Computed values

Compound  Symmetry  Method  Remark  Formation energy [eV/atom]
GaAlO3  P21/m  DFT (PBEsol)  -  -2.48
Zn2GeSiAs4  I-42m  HSE06 hybrid DFT  -  -0.22
Cs3Ag2Cl  P4/mmm  SevenNet-l3i5 (machine-learned potential)  -  -0.57
MoRuRhPt  Pmmm  optB88-vdW  -  -0.18
Mg2YAs2  P-3m1  MS-PBEl  -  -0.90
YGaN2  P-4m2  PET-OMAD-S (machine-learned potential)  -  -0.93
PtNi2Pb  I-4m2  r2SCAN+rVV10  doubtful: it includes the strain energy of another functional's geometry  0.08
SrCaMgTeO6  Cm  DFT (PBEsol)  -  -2.38
TaSi2C3  P3m1  r2SCAN meta-GGA  -  -0.10
Cd2Zn3S3Te2  R3m  OFR2  doubtful: it includes the strain energy of another functional's geometry  -0.61
Sr3Sc2Ag2O5Se2  I4/mmm  MACE-MPA-0 (machine-learned potential)  -  -2.48
Rh2Cd3In  Fmmm  DFT (PBEsol)  -  -0.21